DFT results

DFT-r2SCAN run on alpha-Al2O3 [R-3c], Al-site Ta, neutral charge state, spin magnetic moment 2 μ_B finished: Ta self-force constant along the softest principal axis = 28.5 eV/Å², intermediate principal on-site spring constant k_mid of tantalum = 30.8 eV/Å², Ta self-force constant along the stiffest principal axis = 30.8 eV/Å²